First-principles data

compound & symmetry & theory & lattice contribution to the thermal conductivity at 300 K, maximized over direction (Boltzmann equation, r2SCAN functional) [W/(m·K)] & lattice thermal conductivity enhancement on isotopic purification at 300 K (r2SCAN) [%] \\
\hline
ZrOSe & P213 & r2SCAN & 8.09 & 3.49 \\